Relaxed structures from a DFT study of these cases:
- a layer of atomic F on the Si/Ti-terminated C54-TiSi2(131) surface; axes a < b < c, 5.4 F atoms/nm²
- subsurface interstitial F under the Si/Ti-terminated C54-TiSi2(131) surface; axes a < b < c
- inward diffusion of F at the Si/Ti-terminated C54-TiSi2(131) surface; axes a < b < c
- outward diffusion of F at the Si/Ti-terminated C54-TiSi2(131) surface; axes a < b < c
- the transition state for diffusion of F into the Si/Ti-terminated C54-TiSi2(131) surface; axes a < b < c

They can include metastable forms, forms that only their symmetry keeps from distorting, and reference structures, such as a clean host or a free molecule. Many lattices were held, and may come from another functional. Learned potentials proposed many of the starting structures, and made any amorphous part.

A slab (4 F, 40 Si and 20 Ti atoms), relaxed in rev-vdW-DF2 with the first 18 atoms held:
64
Lattice="8.3057 0 0 -4.139 8.8658 0 0 0 23.3" pbc="T T F"
Si -1.577 3.965 5.5
Si 1.216 3.954 5.54
Ti 3.972 3.96 5.52
Ti -2.25 8.393 5.52
Si 0.507 8.398 5.5
Si 3.299 8.387 5.54
Si 0.493 1.588 6.075
Si 3.285 1.577 6.115
Ti 6.042 1.582 6.095
Ti -0.18 6.015 6.095
Si 2.576 6.021 6.075
Si 5.368 6.01 6.115
Ti -0.194 3.316 7.821
Si 2.562 3.321 7.801
Si 5.355 3.31 7.841
Si -0.868 7.743 7.841
Ti 1.889 7.749 7.821
Si 4.646 7.754 7.801
Si 4.607 0.957 8.319
Si -1.616 5.39 8.32
Ti 1.87 0.941 8.369
Si 7.423 0.933 8.377
Si 1.2 5.366 8.377
Ti 3.954 5.374 8.369
Si 1.185 2.669 10.123
Ti 3.95 2.673 10.104
Si 6.706 2.666 10.084
Ti -2.272 7.106 10.104
Si 0.484 7.099 10.084
Si 3.268 7.101 10.123
Si 0.478 0.308 10.67
Si 3.267 0.29 10.69
Ti 6.006 0.297 10.683
Ti -0.216 4.73 10.683
Si 2.561 4.74 10.67
Si 5.351 4.723 10.69
Ti -0.224 2.023 12.426
Si 2.545 2.019 12.378
Si 5.358 2.022 12.447
Si -0.864 6.455 12.447
Ti 1.859 6.456 12.426
Si 4.628 6.452 12.378
Si -1.621 4.115 12.933
Si 1.168 4.077 12.922
Si 0.462 8.548 12.933
Si 3.251 8.51 12.922
Ti 3.938 4.084 13.039
Ti -2.284 8.517 13.039
Si 6.626 1.424 14.621
Si 0.403 5.857 14.621
Ti 3.925 1.435 14.676
Ti -2.298 5.868 14.676
Si 1.21 1.387 14.795
Si 3.293 5.82 14.795
Si 2.313 3.595 14.992
Si 4.396 8.028 14.992
Si 5.396 3.519 15.253
Si -0.826 7.952 15.253
Ti -0.258 3.458 15.45
Ti 1.825 7.891 15.45
F 4.503 2.638 16.498
F -1.72 7.071 16.498
F -0.256 3.4 17.24
F 1.827 7.833 17.24

A slab (4 F, 40 Si and 20 Ti atoms), relaxed in rev-vdW-DF2 with the first 18 atoms held:
64
Lattice="8.3057 0 0 -4.139 8.8658 0 0 0 23.3" pbc="T T F"
Si -1.577 3.965 5.5
Si 1.216 3.954 5.54
Ti 3.972 3.96 5.52
Ti -2.25 8.393 5.52
Si 0.507 8.398 5.5
Si 3.299 8.387 5.54
Si 0.493 1.588 6.075
Si 3.285 1.577 6.115
Ti 6.042 1.582 6.095
Ti -0.18 6.015 6.095
Si 2.576 6.021 6.075
Si 5.368 6.01 6.115
Ti -0.194 3.316 7.821
Si 2.562 3.321 7.801
Si 5.355 3.31 7.841
Si -0.868 7.743 7.841
Ti 1.889 7.749 7.821
Si 4.646 7.754 7.801
Si 4.608 0.956 8.322
Si -1.615 5.391 8.322
Ti 1.872 0.94 8.37
Si 7.422 0.933 8.373
Si 1.202 5.365 8.377
Ti 3.951 5.374 8.368
Si 1.19 2.667 10.133
Ti 3.947 2.67 10.105
Si 6.712 2.664 10.073
Ti -2.27 7.102 10.114
Si 0.488 7.096 10.087
Si 3.267 7.099 10.125
Si 0.479 0.308 10.667
Si 3.266 0.288 10.699
Ti 6.004 0.301 10.688
Ti -0.216 4.729 10.685
Si 2.561 4.74 10.668
Si 5.353 4.718 10.694
Ti -0.241 2.038 12.398
Si 2.535 2.03 12.375
Ti 1.869 6.433 12.438
Si 4.638 6.458 12.378
Si 5.344 2.02 12.452
Si -0.84 6.455 12.475
Si -1.652 4.124 12.912
Si 0.482 8.541 12.938
Si 3.247 8.522 12.91
Si 1.154 4.063 12.952
Ti 3.907 4.088 13.021
Ti -2.271 8.521 13.057
Si 0.427 5.836 14.642
Si 6.647 1.392 14.681
Si 1.181 1.474 14.65
Ti 3.937 1.451 14.675
Ti -2.289 5.906 14.697
Si 3.269 5.803 14.778
Si 4.389 8.043 14.979
Si 5.478 3.547 15.07
Si 2.406 3.572 15.245
Si -0.792 7.954 15.251
Ti -0.229 3.453 15.454
Ti 1.834 7.88 15.467
F 3.26 2.761 16.53
F -1.705 7.063 16.489
F -0.173 3.371 17.246
F 1.846 7.786 17.257

A slab (4 F, 40 Si and 20 Ti atoms), relaxed in rev-vdW-DF2 with the first 18 atoms held:
64
Lattice="8.3057 0 0 -4.139 8.8658 0 0 0 23.3" pbc="T T F"
Si -1.577 3.965 5.5
Si 1.216 3.954 5.54
Ti 3.972 3.96 5.52
Ti -2.25 8.393 5.52
Si 0.507 8.398 5.5
Si 3.299 8.387 5.54
Si 0.493 1.588 6.075
Si 3.285 1.577 6.115
Ti 6.042 1.582 6.095
Ti -0.18 6.015 6.095
Si 2.576 6.021 6.075
Si 5.368 6.01 6.115
Ti -0.194 3.316 7.821
Si 2.562 3.321 7.801
Si 5.355 3.31 7.841
Si -0.868 7.743 7.841
Ti 1.889 7.749 7.821
Si 4.646 7.754 7.801
Si 4.609 0.956 8.324
Si -1.613 5.389 8.324
Ti 1.868 0.94 8.371
Si 7.422 0.933 8.383
Si 1.199 5.365 8.383
Ti 3.951 5.373 8.371
Si 1.177 2.659 10.131
Ti 3.957 2.663 10.12
Si 6.714 2.669 10.089
Ti -2.265 7.096 10.12
Si 0.492 7.102 10.089
Si 3.261 7.092 10.131
Si 0.464 0.297 10.659
Si 3.266 0.285 10.693
Ti 6.013 0.302 10.692
Ti -0.209 4.735 10.692
Si 2.547 4.73 10.659
Si 5.35 4.718 10.693
Ti -0.239 2.006 12.419
Si 2.54 2.037 12.379
Ti 1.845 6.439 12.419
Si 4.623 6.47 12.379
Si 5.348 2.002 12.492
Si -0.875 6.435 12.492
Si -1.622 4.09 12.937
Ti 3.935 4.104 12.949
Ti -2.288 8.537 12.949
Si 0.461 8.523 12.937
Si 1.195 4.04 13.032
Si 3.279 8.473 13.032
Si 1.14 1.391 14.631
Si 3.223 5.824 14.631
Ti 3.887 1.347 14.691
Si 6.621 1.346 14.691
Ti -2.335 5.78 14.691
Si 0.399 5.779 14.691
Si 5.26 3.362 15.119
Si -0.962 7.795 15.119
Si 2.55 3.476 15.187
Si -3.672 7.909 15.188
Ti -0.231 3.379 15.396
Ti 1.852 7.812 15.396
F 3.302 0.134 16.408
F 5.386 4.567 16.408
F -0.287 3.36 17.189
F 1.796 7.793 17.189

A slab (4 F, 40 Si and 20 Ti atoms), relaxed in rev-vdW-DF2 with the first 18 atoms held:
64
Lattice="8.3057 0 0 -4.139 8.8658 0 0 0 23.3" pbc="T T F"
Si -1.577 3.965 5.5
Si 1.216 3.954 5.54
Ti 3.972 3.96 5.52
Ti -2.25 8.393 5.52
Si 0.507 8.398 5.5
Si 3.299 8.387 5.54
Si 0.493 1.588 6.075
Si 3.285 1.577 6.115
Ti 6.042 1.582 6.095
Ti -0.18 6.015 6.095
Si 2.576 6.021 6.075
Si 5.368 6.01 6.115
Ti -0.194 3.316 7.821
Si 2.562 3.321 7.801
Si 5.355 3.31 7.841
Si -0.868 7.743 7.841
Ti 1.889 7.749 7.821
Si 4.646 7.754 7.801
Si 4.61 0.955 8.323
Si -1.613 5.39 8.322
Ti 1.867 0.943 8.368
Si 7.424 0.932 8.381
Si 1.199 5.367 8.383
Ti 3.955 5.372 8.37
Si 1.186 2.664 10.128
Ti 3.958 2.669 10.11
Si 6.71 2.666 10.098
Ti -2.271 7.1 10.114
Si 0.486 7.106 10.08
Si 3.261 7.095 10.129
Si 0.46 0.307 10.649
Si 3.269 0.291 10.69
Ti 6.011 0.295 10.692
Ti -0.212 4.734 10.684
Si 2.561 4.728 10.678
Si 5.345 4.717 10.69
Si 2.555 2.037 12.387
Si 4.623 6.45 12.376
Ti 1.828 6.471 12.384
Ti -0.204 2.004 12.452
Si 5.363 1.998 12.488
Si -0.888 6.453 12.45
Si -1.608 4.106 12.937
Ti -2.315 8.528 12.912
Si 1.163 4.099 12.968
Si 0.43 8.52 12.963
Si 3.289 8.461 13.008
Ti 3.973 4.089 13.081
Si 6.688 1.343 14.619
Si 0.349 5.88 14.64
Si 3.212 5.937 14.621
Ti 3.92 1.378 14.696
Ti -2.318 5.848 14.688
Si 1.236 1.325 14.764
Si 2.364 3.563 15.004
Si -3.653 7.96 15.231
Si 5.433 3.386 15.303
Si -1.052 7.968 15.256
Ti -0.215 3.415 15.384
Ti 1.795 7.874 15.437
F 5.382 4.751 16.425
F 4.616 2.394 16.505
F -0.307 3.424 17.177
F 1.799 7.835 17.229

A slab (4 F, 40 Si and 20 Ti atoms), relaxed in rev-vdW-DF2 with the first 18 atoms held:
64
Lattice="8.3057 0 0 -4.139 8.8658 0 0 0 23.3" pbc="T T F"
Si -1.577 3.965 5.5
Si 1.216 3.954 5.54
Ti 3.972 3.96 5.52
Ti -2.25 8.393 5.52
Si 0.507 8.398 5.5
Si 3.299 8.387 5.54
Si 0.493 1.588 6.075
Si 3.285 1.577 6.115
Ti 6.042 1.582 6.095
Ti -0.18 6.015 6.095
Si 2.576 6.021 6.075
Si 5.368 6.01 6.115
Ti -0.194 3.316 7.821
Si 2.562 3.321 7.801
Si 5.355 3.31 7.841
Si -0.868 7.743 7.841
Ti 1.889 7.749 7.821
Si 4.646 7.754 7.801
Si 4.608 0.955 8.325
Si -1.615 5.39 8.323
Ti 1.867 0.941 8.37
Si 7.425 0.929 8.376
Si 1.201 5.366 8.38
Ti 3.952 5.372 8.37
Si 1.19 2.658 10.139
Ti 3.958 2.666 10.118
Si 6.715 2.66 10.085
Ti -2.27 7.099 10.123
Si 0.491 7.103 10.082
Si 3.258 7.095 10.127
Si 0.458 0.304 10.656
Si 3.27 0.288 10.699
Ti 6.007 0.297 10.695
Ti -0.211 4.733 10.676
Si 2.557 4.731 10.663
Si 5.347 4.717 10.688
Ti -0.219 1.999 12.446
Si 2.539 2.038 12.387
Ti 1.844 6.445 12.401
Si 4.62 6.461 12.383
Si 5.35 1.976 12.489
Si -0.869 6.461 12.463
Si -1.611 4.124 12.87
Ti -2.305 8.528 12.914
Si 1.149 4.081 12.97
Ti 3.926 4.095 13.03
Si 0.45 8.512 12.975
Si 3.266 8.471 13.001
Si 0.367 5.861 14.646
Si 1.227 1.355 14.683
Ti 3.939 1.389 14.712
Ti -2.308 5.858 14.679
Si 3.222 5.889 14.652
Si 6.732 1.292 14.764
Si 5.521 3.362 14.915
Si 2.434 3.546 15.165
Si -3.635 7.948 15.222
Si -1.029 7.963 15.257
Ti -0.154 3.416 15.399
Ti 1.8 7.839 15.463
F 5.556 4.486 16.293
F 3.284 2.785 16.484
F -0.128 3.451 17.193
F 1.81 7.733 17.253

A slab (4 F, 40 Si and 20 Ti atoms), relaxed in rev-vdW-DF2 with the first 18 atoms held:
64
Lattice="8.3057 0 0 -4.139 8.8658 0 0 0 23.3" pbc="T T F"
Si -1.577 3.965 5.5
Si 1.216 3.954 5.54
Ti 3.972 3.96 5.52
Ti -2.25 8.393 5.52
Si 0.507 8.398 5.5
Si 3.299 8.387 5.54
Si 0.493 1.588 6.075
Si 3.285 1.577 6.115
Ti 6.042 1.582 6.095
Ti -0.18 6.015 6.095
Si 2.576 6.021 6.075
Si 5.368 6.01 6.115
Ti -0.194 3.316 7.821
Si 2.562 3.321 7.801
Si 5.355 3.31 7.841
Si -0.868 7.743 7.841
Ti 1.889 7.749 7.821
Si 4.646 7.754 7.801
Si 4.611 0.956 8.323
Si -1.616 5.391 8.317
Ti 1.867 0.941 8.37
Si 7.425 0.929 8.375
Si 1.2 5.366 8.377
Ti 3.953 5.373 8.369
Si 1.194 2.66 10.132
Ti 3.962 2.665 10.119
Si 6.717 2.656 10.091
Ti -2.269 7.103 10.116
Si 0.489 7.103 10.075
Si 3.257 7.099 10.126
Si 0.46 0.308 10.654
Si 3.274 0.283 10.699
Ti 6.004 0.295 10.708
Ti -0.206 4.73 10.677
Si 2.561 4.733 10.661
Si 5.35 4.718 10.675
Si 2.548 2.027 12.382
Ti 1.831 6.467 12.383
Si 4.628 6.46 12.368
Ti -0.213 1.993 12.46
Si 5.364 1.989 12.492
Si -0.871 6.46 12.453
Si -1.602 4.119 12.883
Ti -2.313 8.523 12.917
Si 1.163 4.084 12.951
Ti 3.95 4.096 13.026
Si 0.434 8.528 12.976
Si 3.278 8.462 13.007
Si 0.371 5.852 14.639
Si 3.26 5.958 14.596
Si 1.214 1.334 14.718
Si 6.729 1.292 14.726
Ti -2.313 5.847 14.664
Ti 3.935 1.38 14.88
Si 5.51 3.395 14.987
Si 2.389 3.614 14.991
Si -1 7.895 15.213
Si -3.606 7.948 15.272
Ti -0.168 3.4 15.387
Ti 1.797 7.839 15.466
F 5.388 4.511 16.328
F 4.057 1.861 16.667
F -0.214 3.418 17.176
F 1.825 7.707 17.25

A slab (4 F, 40 Si and 20 Ti atoms), relaxed in rev-vdW-DF2 with the first 18 atoms held:
64
Lattice="8.3057 0 0 -4.139 8.8658 0 0 0 23.3" pbc="T T F"
Si -1.577 3.965 5.5
Si 1.216 3.954 5.54
Ti 3.972 3.96 5.52
Ti -2.25 8.393 5.52
Si 0.507 8.398 5.5
Si 3.299 8.387 5.54
Si 0.493 1.588 6.075
Si 3.285 1.577 6.115
Ti 6.042 1.582 6.095
Ti -0.18 6.015 6.095
Si 2.576 6.021 6.075
Si 5.368 6.01 6.115
Ti -0.194 3.316 7.821
Si 2.562 3.321 7.801
Si 5.355 3.31 7.841
Si -0.868 7.743 7.841
Ti 1.889 7.749 7.821
Si 4.646 7.754 7.801
Si 4.604 0.957 8.339
Si -1.616 5.387 8.323
Ti 1.869 0.94 8.362
Si 7.422 0.933 8.377
Si 1.201 5.367 8.385
Ti 3.951 5.372 8.362
Si 1.199 2.667 10.122
Ti 3.962 2.661 10.149
Si 6.702 2.682 10.066
Ti -2.27 7.104 10.115
Si 0.483 7.116 10.084
Si 3.262 7.097 10.117
Si 0.49 0.304 10.661
Si 3.25 0.297 10.734
Ti 6.029 0.314 10.725
Ti -0.197 4.729 10.698
Si 2.561 4.721 10.67
Si 5.351 4.721 10.696
Ti -0.251 2.04 12.344
Ti 1.818 6.431 12.381
Si 4.604 6.456 12.374
Si 2.488 2.021 12.505
Si 5.338 2.009 12.48
Si -0.883 6.472 12.473
Si -1.667 4.148 12.91
Si 3.278 8.415 12.943
Ti 3.937 4.086 12.991
Ti -2.314 8.52 13.015
Si 0.484 8.521 12.989
Si 1.2 4.071 13.066
F -0.62 1.868 14.384
Si 0.328 5.838 14.609
Si 3.147 5.825 14.601
Ti 3.991 1.345 14.704
Ti -2.359 5.884 14.685
Si 4.407 8.08 15.121
Si 2.531 3.397 15.158
Si 5.313 3.423 15.161
Si -0.984 7.95 15.304
Si 1.653 1.117 15.542
Ti 1.767 7.805 15.532
Ti -0.086 3.468 15.655
Si 6.441 1.463 15.873
F 5.369 4.687 16.401
F -0.001 4.033 17.343
F 1.733 7.371 17.272

A slab (4 F, 40 Si and 20 Ti atoms), relaxed in rev-vdW-DF2 with the first 18 atoms held:
64
Lattice="8.3057 0 0 -4.139 8.8658 0 0 0 23.3" pbc="T T F"
Si -1.577 3.965 5.5
Si 1.216 3.954 5.54
Ti 3.972 3.96 5.52
Ti -2.25 8.393 5.52
Si 0.507 8.398 5.5
Si 3.299 8.387 5.54
Si 0.493 1.588 6.075
Si 3.285 1.577 6.115
Ti 6.042 1.582 6.095
Ti -0.18 6.015 6.095
Si 2.576 6.021 6.075
Si 5.368 6.01 6.115
Ti -0.194 3.316 7.821
Si 2.562 3.321 7.801
Si 5.355 3.31 7.841
Si -0.868 7.743 7.841
Ti 1.889 7.749 7.821
Si 4.646 7.754 7.801
Si 4.605 0.959 8.324
Si -1.606 5.388 8.319
Ti 1.866 0.947 8.363
Si 7.416 0.934 8.374
Si 1.199 5.365 8.381
Ti 3.954 5.368 8.374
Si 1.207 2.688 10.14
Ti 3.952 2.675 10.122
Si 6.717 2.662 10.1
Ti -2.29 7.091 10.099
Si 0.474 7.087 10.084
Si 3.265 7.105 10.113
Si 0.512 0.365 10.562
Si 3.256 0.286 10.686
Ti 5.995 0.291 10.703
Ti -0.203 4.722 10.714
Si 2.577 4.745 10.685
Si 5.359 4.706 10.68
Si 2.576 2.027 12.428
Si -0.925 6.42 12.445
Ti 1.812 6.436 12.426
Si 4.675 6.399 12.369
Ti -0.211 2.015 12.489
Si 5.386 1.992 12.535
Si 3.472 8.481 12.602
Si 0.338 8.522 12.842
Si 1.203 4.023 13.004
Si -1.641 4.09 12.973
Ti 3.906 4.088 13.041
Ti -2.288 8.507 12.957
F 2.768 7.581 14.05
Ti 3.995 1.299 14.657
Si 1.245 1.395 14.735
Ti -2.451 5.871 14.692
Si 0.144 5.916 14.658
Si 6.654 1.43 14.828
Si 2.368 5.137 14.992
Si 5.274 3.382 15.112
Si -1.007 7.93 15.34
Ti -0.19 3.478 15.446
Si -3.35 8.1 15.602
Ti 1.625 7.844 15.675
Si 2.626 2.975 15.854
F 5.367 4.605 16.375
F -0.371 3.634 17.229
F 1.609 7.784 17.454

A slab (4 F, 40 Si and 20 Ti atoms), relaxed in rev-vdW-DF2 with the first 18 atoms held:
64
Lattice="8.3057 0 0 -4.139 8.8658 0 0 0 23.3" pbc="T T F"
Si -1.577 3.965 5.5
Si 1.216 3.954 5.54
Ti 3.972 3.96 5.52
Ti -2.25 8.393 5.52
Si 0.507 8.398 5.5
Si 3.299 8.387 5.54
Si 0.493 1.588 6.075
Si 3.285 1.577 6.115
Ti 6.042 1.582 6.095
Ti -0.18 6.015 6.095
Si 2.576 6.021 6.075
Si 5.368 6.01 6.115
Ti -0.194 3.316 7.821
Si 2.562 3.321 7.801
Si 5.355 3.31 7.841
Si -0.868 7.743 7.841
Ti 1.889 7.749 7.821
Si 4.646 7.754 7.801
Si 4.608 0.955 8.33
Si -1.614 5.386 8.324
Ti 1.87 0.941 8.361
Si 7.42 0.936 8.38
Si 1.2 5.368 8.375
Ti 3.953 5.373 8.379
Si 1.19 2.681 10.11
Ti 3.961 2.663 10.124
Si 6.693 2.673 10.098
Ti -2.275 7.092 10.114
Si 0.485 7.104 10.08
Si 3.258 7.095 10.13
Si 0.512 0.334 10.587
Si 3.279 0.279 10.721
Ti -0.208 4.722 10.697
Si 2.561 4.725 10.665
Si 5.342 4.712 10.716
Ti 6.012 0.311 10.751
Ti -0.206 2.031 12.361
Si 2.542 2.022 12.394
Ti 1.798 6.412 12.377
Si -0.905 6.426 12.459
Si 4.635 6.436 12.465
Si 5.401 1.969 12.654
Si 3.386 8.434 12.716
Si 1.191 4.033 13.026
Si -1.641 4.072 13.013
Ti 3.917 4.071 12.977
Ti -2.283 8.519 12.966
Si 0.412 8.499 12.953
F 3.053 8.625 14.482
Si 0.339 5.776 14.623
Si 3.17 5.816 14.643
Ti 3.828 1.375 14.719
Si 1.106 1.455 14.667
Ti -2.369 5.874 14.711
Si 2.477 3.49 15.204
Si 5.094 3.511 15.209
Si -0.768 7.832 15.197
Si 6.251 1.552 15.51
Ti -0.292 3.422 15.471
Ti 1.7 7.703 15.675
Si -2.975 8.201 15.703
F 5.287 4.727 16.462
F -0.164 3.635 17.249
F 1.744 7.335 17.419

A slab (4 F, 40 Si and 20 Ti atoms), relaxed in rev-vdW-DF2 with the first 18 atoms held:
64
Lattice="8.3057 0 0 -4.139 8.8658 0 0 0 23.3" pbc="T T F"
Si -1.577 3.965 5.5
Si 1.216 3.954 5.54
Ti 3.972 3.96 5.52
Ti -2.25 8.393 5.52
Si 0.507 8.398 5.5
Si 3.299 8.387 5.54
Si 0.493 1.588 6.075
Si 3.285 1.577 6.115
Ti 6.042 1.582 6.095
Ti -0.18 6.015 6.095
Si 2.576 6.021 6.075
Si 5.368 6.01 6.115
Ti -0.194 3.316 7.821
Si 2.562 3.321 7.801
Si 5.355 3.31 7.841
Si -0.868 7.743 7.841
Ti 1.889 7.749 7.821
Si 4.646 7.754 7.801
Si 4.611 0.959 8.329
Si -1.603 5.39 8.304
Ti 1.857 0.941 8.374
Si 7.43 0.922 8.382
Si 1.208 5.358 8.399
Ti 3.952 5.371 8.377
Si 1.207 2.688 10.135
Ti 3.949 2.665 10.122
Si 6.751 2.653 10.086
Ti -2.264 7.086 10.11
Si 0.499 7.103 10.098
Si 3.244 7.119 10.069
Si 0.458 0.326 10.65
Si 5.373 4.664 10.562
Si 3.244 0.304 10.675
Ti 6.013 0.31 10.747
Ti -0.194 4.726 10.726
Si 2.582 4.774 10.751
Ti -0.207 2.063 12.42
Si 2.489 2.052 12.409
Si 5.309 2.153 12.397
Si 4.984 6.196 12.361
Si -0.818 6.403 12.541
Ti 1.873 6.529 12.523
F 3.861 7.552 12.716
Si 0.21 8.521 12.826
Ti -2.363 8.51 12.957
Si -1.579 4.047 13.084
Ti 3.908 4.094 13.058
Si 1.213 4.09 13.153
Si 6.498 0.311 13.525
Ti 3.9 1.352 14.659
Si 0.292 5.881 14.698
Si 1.115 1.322 14.763
Ti -2.337 5.813 14.752
Si 3.189 5.839 14.822
Si 5.236 3.37 15.173
Si 2.539 3.429 15.279
Si -1.089 7.956 15.304
Si -3.648 7.909 15.437
Ti -0.182 3.439 15.527
Si 6.502 1.408 15.647
Ti 1.673 7.786 15.756
F 5.445 4.529 16.468
F -0.066 3.688 17.301
F 1.66 7.428 17.509

A slab (4 F, 40 Si and 20 Ti atoms), relaxed in rev-vdW-DF2 with the first 18 atoms held:
64
Lattice="8.3057 0 0 -4.139 8.8658 0 0 0 23.3" pbc="T T F"
Si -1.577 3.965 5.5
Si 1.216 3.954 5.54
Ti 3.972 3.96 5.52
Ti -2.25 8.393 5.52
Si 0.507 8.398 5.5
Si 3.299 8.387 5.54
Si 0.493 1.588 6.075
Si 3.285 1.577 6.115
Ti 6.042 1.582 6.095
Ti -0.18 6.015 6.095
Si 2.576 6.021 6.075
Si 5.368 6.01 6.115
Ti -0.194 3.316 7.821
Si 2.562 3.321 7.801
Si 5.355 3.31 7.841
Si -0.868 7.743 7.841
Ti 1.889 7.749 7.821
Si 4.646 7.754 7.801
Si 4.619 0.947 8.321
Si -1.608 5.381 8.332
Ti 1.879 0.942 8.415
Si 7.421 0.933 8.403
Si 1.196 5.361 8.374
Ti 3.957 5.376 8.389
Si 1.089 2.668 10.077
Ti 3.946 2.672 10.068
Si 6.687 2.664 10.114
Ti -2.289 7.067 10.12
Si 0.489 7.092 10.1
Si 3.276 7.154 10.145
Si 2.495 4.855 10.567
Si 3.291 0.186 10.71
Si 0.531 0.319 10.748
Ti -0.201 4.715 10.727
Si 5.346 4.709 10.741
Ti 5.991 0.313 10.767
F 3.067 2.607 11.88
Ti 1.841 6.47 12.447
Si 4.613 6.473 12.414
Ti -0.249 2.024 12.471
Si -0.87 6.443 12.547
Si 5.522 1.924 12.77
Si -1.627 4.114 12.967
Ti 3.975 4.102 13.045
Si 0.36 8.555 12.956
Si 1.024 4.185 13.127
Ti -2.317 8.52 13.055
Si 3.286 8.472 13.1
Si 2.09 2.077 13.395
Ti -2.323 5.812 14.737
Si 3.179 5.812 14.682
Si 0.352 5.83 14.785
Ti 4.018 1.309 14.866
Si 6.745 1.328 14.908
Si 5.406 3.371 15.191
Si 4.593 7.873 15.234
Si 2.622 3.441 15.398
Si -1.051 7.911 15.37
Ti 1.833 7.796 15.548
Si 1.453 1.138 15.57
Ti -0.111 3.367 15.562
F 5.431 4.608 16.457
F -0.289 3.545 17.335
F 1.855 7.663 17.335

A slab (4 F, 40 Si and 20 Ti atoms), relaxed in rev-vdW-DF2 with the first 18 atoms held:
64
Lattice="8.3057 0 0 -4.139 8.8658 0 0 0 23.3" pbc="T T F"
Si -1.577 3.965 5.5
Si 1.216 3.954 5.54
Ti 3.972 3.96 5.52
Ti -2.25 8.393 5.52
Si 0.507 8.398 5.5
Si 3.299 8.387 5.54
Si 0.493 1.588 6.075
Si 3.285 1.577 6.115
Ti 6.042 1.582 6.095
Ti -0.18 6.015 6.095
Si 2.576 6.021 6.075
Si 5.368 6.01 6.115
Ti -0.194 3.316 7.821
Si 2.562 3.321 7.801
Si 5.355 3.31 7.841
Si -0.868 7.743 7.841
Ti 1.889 7.749 7.821
Si 4.646 7.754 7.801
Si 4.603 0.948 8.332
Si -1.627 5.394 8.324
Si 1.145 5.375 8.317
Ti 1.877 0.918 8.369
Si 7.403 0.95 8.379
Ti 3.956 5.368 8.404
Si 3.424 7.472 9.943
Si 1.014 2.585 9.988
Ti 3.981 2.624 10.147
Si 6.689 2.656 10.119
Si 0.487 7.096 10.106
Ti -2.248 7.097 10.158
F 2.918 5.792 10.333
Si 3.296 0.276 10.722
Ti 5.997 0.322 10.737
Ti -0.265 4.727 10.686
Si 0.616 0.361 10.807
Si 5.361 4.692 10.768
Si 2.15 4.034 11.353
Si 2.68 1.92 12.512
Ti -0.147 2.028 12.518
Si -0.834 6.417 12.541
Ti 1.873 6.378 12.456
Si 4.679 6.442 12.505
Si 5.441 1.978 12.596
Si -1.575 4.102 12.991
Ti -2.26 8.504 13.002
Si 0.486 8.474 13.019
Si 3.292 8.462 13.019
Ti 4.001 4.08 13.096
Si 1.255 4.021 13.534
Ti 3.988 1.341 14.749
Si 0.318 5.894 14.749
Si 6.72 1.319 14.791
Ti -2.292 5.817 14.762
Si 3.231 5.829 14.756
Si 1.32 1.346 14.864
Si 5.398 3.368 15.205
Si -3.665 7.938 15.246
Si -1.077 7.972 15.391
Si 2.673 3.434 15.47
Ti 1.847 7.833 15.523
Ti -0.179 3.361 15.556
F 5.47 4.584 16.489
F 1.834 7.746 17.313
F -0.206 3.386 17.35

A slab (4 F, 40 Si and 20 Ti atoms), relaxed in rev-vdW-DF2 with the first 18 atoms held:
64
Lattice="8.3057 0 0 -4.139 8.8658 0 0 0 23.3" pbc="T T F"
Si -1.577 3.965 5.5
Si 1.216 3.954 5.54
Ti 3.972 3.96 5.52
Ti -2.25 8.393 5.52
Si 0.507 8.398 5.5
Si 3.299 8.387 5.54
Si 0.493 1.588 6.075
Si 3.285 1.577 6.115
Ti 6.042 1.582 6.095
Ti -0.18 6.015 6.095
Si 2.576 6.021 6.075
Si 5.368 6.01 6.115
Ti -0.194 3.316 7.821
Si 2.562 3.321 7.801
Si 5.355 3.31 7.841
Si -0.868 7.743 7.841
Ti 1.889 7.749 7.821
Si 4.646 7.754 7.801
Si 4.598 0.963 8.307
Si -1.619 5.387 8.315
Ti 1.86 0.946 8.366
Si 7.435 0.928 8.353
Si 1.219 5.349 8.371
Ti 3.95 5.378 8.375
Si 0.444 7.08 9.959
Ti 3.971 2.644 10.146
Si 6.728 2.667 10.073
Ti -2.266 7.108 10.126
Si 3.265 7.094 10.146
Si 1.193 2.655 10.155
Si 0.455 0.305 10.683
Si 3.185 0.313 10.662
Ti 5.999 0.297 10.696
Ti -0.198 4.725 10.691
Si 2.553 4.731 10.669
Si 5.358 4.708 10.691
F 0.939 8.375 12.311
Si 2.598 1.988 12.425
Si -1.013 6.393 12.394
Si 4.64 6.443 12.37
Ti 1.84 6.481 12.428
Ti -0.243 2.015 12.458
Si 5.373 2.153 12.481
Si -1.597 4.126 13.025
Si 1.183 4.054 13.041
Ti 3.895 4.13 12.979
Ti -2.344 8.507 13.022
Si 3.405 8.444 13.12
Si -0.333 7.721 14.312
Si 6.495 1.303 14.579
Ti 3.891 1.385 14.693
Si 1.252 1.469 14.73
Si 3.228 5.822 14.671
Ti -2.245 5.878 14.771
Si 0.584 5.647 14.866
Si 5.228 3.459 15.146
Si 2.553 3.485 15.307
Si 4.419 7.908 15.262
Ti -0.303 3.328 15.422
Ti 1.885 7.814 15.586
Si -1.8 8.508 16.034
F 5.366 4.675 16.445
F -0.465 3.192 17.206
F 1.692 7.852 17.369
